Compound, Symmetry, Case, Theory, Result
In3GaSe4, P3m1, -, PET-OMAD-S+D3(BJ) (machine-learned potential), lowest q = 0 optical phonon frequency ν_opt (minus sign if imaginary) 17.95 cm-1
yttrium orthotantalate, "P-4m2, #115", -, GGA-PBE, lowest q = 0 optical phonon frequency ν_opt (minus sign if imaginary) -175.5 cm-1; average ε_∞ 5.815; zero-frequency electronic refractive index (directional average) 2.412; optical birefringence (extraordinary minus ordinary) -0.282
Pb3BaS2Se2, "R-3m, #166", -, PET-OMAD-S (machine-learned potential), lowest q = 0 optical phonon frequency ν_opt (minus sign if imaginary) 30.88 cm-1
indium gallium aluminum arsenide (In3Ga2AlAs6), "C2, #5", -, PET-OMat-S (machine-learned potential), lowest q = 0 optical phonon frequency ν_opt (minus sign if imaginary) 54.63 cm-1
Mn2CoPd intermetallic, "P4/mmm, #123", -, PET-OMat-S (machine-learned potential), lowest q = 0 optical phonon frequency ν_opt (minus sign if imaginary) 151.2 cm-1
SnGeTe2, "Pmn2_1, #31", -, rVV10, lowest q = 0 optical phonon frequency ν_opt (minus sign if imaginary) 15.14 cm-1
Zn3As2S2Cl8, "C2/m, #12", -, PET-MAD-S 1.6 (machine-learned potential), lowest q = 0 optical phonon frequency ν_opt (minus sign if imaginary) -116.9 cm-1
GaAlN2, P3m1, +1% biaxial strain in the (11-20) plane, SevenNet-0 (machine-learned potential), lowest q = 0 optical phonon frequency ν_opt (minus sign if imaginary) 178.2 cm-1
molybdenum(IV) telluride, -, 2D sheet, DFT-LDA, lowest q = 0 optical phonon frequency ν_opt (minus sign if imaginary) 119.5 cm-1
β-NaS, P63/mmc, -, GGA-PBEsol, lowest q = 0 optical phonon frequency ν_opt (minus sign if imaginary) 64.67 cm-1
fluorite-type cobalt disilicide, -, "+3% [111] uniaxial strain, lateral dimensions fixed", GGA-PBE, lowest q = 0 optical phonon frequency ν_opt (minus sign if imaginary) 293.6 cm-1
rock salt titanium mononitride, "Fm-3m, #225", +2.25% biaxial (001) strain at constant perpendicular cell length, MEAM (force field), lowest q = 0 optical phonon frequency ν_opt (minus sign if imaginary) 403.4 cm-1